First-principles data

At the r2SCAN+rVV10 level, GaSnO2 (P-3) shows a volume of 16.3 Å³ per atom.
At the DFT-r2SCAN level, the (210) surface of Hf3Ti4Fe16Sb (P-43m) shows a surface energy of 2.48 J/m².
At the r2SCAN+U level, BaNi2HfO6 (Pmna, no. 53) shows a density of 7.17 g/cm³, an energy above competing phases of 96 meV/atom and a states at Fermi level of 0.25 per eV per atom.
According to r2SCAN+rVV10, Fe2Ni2PdAs4 (P4/mmm, no. 123) has a volume of 14.8 Å³ per atom.
According to DFT-PBEsol, CoMnN2 (P-4m2) has an energy of formation of -0.28 eV per atom.
According to r2SCAN+U, Cu4FeGa3Rh2O11 (P3m1, no. 156) (remark: the magnetic order is undecided) has a largest atomic moment of 3.56 μB and a magnetisation of 0.00 T.
According to DFT-r2SCAN, CaCu4O3 (Pmma, no. 51) has a density of 6.06 g/cm³, an energy above competing phases of 91 meV/atom, a cohesive energy of 4.39 eV/atom and a states at Fermi level of 0.17 per eV per atom.
At the DFT-r2SCAN level, Ga2TiO2 (C222_1, no. 20) (remark: the magnetic order is undecided) shows a largest atomic moment of 0.56 μB, a magnetisation of 0.08 T, a size of the spin polarisation at Fermi level of 13 % and a lead of parallel spins over the best other order of 0.0 meV per magnetic atom.
At the r2SCAN+U level, CuAuVO5 (C2/m, no. 12) shows an energy of formation of -1.26 eV per atom.
According to r2SCAN+rVV10, EuNi3N3 (R-3, no. 148) has a density of 6.83 g/cm³, an energy above competing phases of 42 meV/atom, a cohesive energy of 4.85 eV/atom and a states at Fermi level of 0.45 per eV per atom.
According to r2SCAN+rVV10, Zr2MoO7 (P21/c) has a density of 5.45 g/cm³, an energy above competing phases of 54 meV/atom and a cohesive energy of 6.86 eV/atom.
According to r2SCAN+DMFT at 600 K with a fixed double counting, FeB (Cmcm) (double counting: fixed, kelvin: 600) has a magnetic ions' share of the states at the poorer edge of the gap by DMFT, taken as 0 if there is no gap or a wide band sets it of 0.00 %.
At the r2SCAN+U level, NiGeWO6 (Pnc2, no. 30) shows a net moment of 0.00 μB per atom.
According to r2SCAN+rVV10, ordered In0.6Ga0.4Sb (C2, no. 5) has an energy of formation of -0.20 eV per atom.
According to DFT-r2SCAN, NiB3 (Pnma, no. 62) has a net moment of 0.00 μB per atom.
At the DFT-r2SCAN level, SrRu2O4 (P-1, no. 2) shows an energy of formation of -1.61 eV per atom.